Calculated properties

Task: estimate the rev-vdW-DF2 result for cyclo[CCHCHCHCHCHCHCH] adsorbed on Al-terminated θ-CuAl2(001).
Answer: nearest-neighbour C_ads–Al_surf distance 2.08 angstrom and longest intra-adsorbate C-C bond length 1.44 angstrom

Task: estimate the rev-vdW-DF2 result for ring fragment cyclo[CCHCHCHCH] adsorbed on the Al-terminated RuAl(100) facet.
Answer: nearest-neighbour C_ads–Al_surf distance 2.02 angstrom, longest intra-adsorbate C-C bond length 1.44 angstrom and longest intra-adsorbate C-H bond length 1.10 angstrom